{"formula": "MnCoAs₃", "sg": "Cmmm", "xc": "rev-vdW-DF2", "net spin moment [μB/atom]": 0.58}